crystal, space group, system, functional, remark, result, measured
orthorhombic strontium metaniobate, "Pbcn, No. 60", -, r²SCAN, -, theoretical density 5.060 g/cm^3; average nearest-neighbour interatomic distance 1.927 Å; a 15.45 Å; lattice parameter b 5.924 Å; c lattice constant 5.299 Å; average distance from the Sr site to its 6 nearest neighbors 2.525 Å, "SrNb2O6 (monoclinic, P21/c): density = 5.11 g/cm³ (298 K)"
rhombohedral Ru2AgCu4 intermetallic, "R3m, No. 160", under biaxial strain of +1.5% in the (0001) plane, PET-OMAD-S (machine-learned potential), -, volume 13 A^3/atom, -
Pd2Au3In3, P-62m, -, SCAN, doubtful: it includes the strain energy of another functional's geometry, heat of formation -0.4 eV/atom, -
rhombohedral lithium lanthanum telluride LiLaTe2, "R-3m, No. 166", -, WC, -, volume 30 A^3/atom, -